Simulation summary

PBE-D3 predicts that K-[Al]-CHA zeolite with 0 Ge has a binding energy of CO$_{2}$ of 39.8 kJ mol⁻¹, a ρ$_{calc}$ of 1.56 g cm⁻³ and a maximum diameter of a sphere that can diffuse through of 3.3 Å.
r²SCAN-D4 gives [Cd(SnF$_{6}$)(pyrazine)2]_n a binding energy of CO$_{2}$ of 50.5 kJ mol⁻¹ and a binding energy of C$_{2}$H$_{2}$ of 48.9 kJ mol⁻¹.
r²SCAN-D4 gives [Ca(GeF$_{6}$)(pyrazine)2]_n a binding energy of CO$_{2}$ of 32.4 kJ mol⁻¹ and a binding energy of C$_{2}$H$_{2}$ of 42.4 kJ mol⁻¹.
r²SCAN-D4 predicts that Cd(pyrazine)(triazine)NbOF5 at +2% strain has a binding energy of CO$_{2}$ of 45.1 kJ mol⁻¹, a binding energy of C$_{2}$H$_{2}$ of 44.6 kJ mol⁻¹ and a binding energy of xenon of 30.4 kJ mol⁻¹.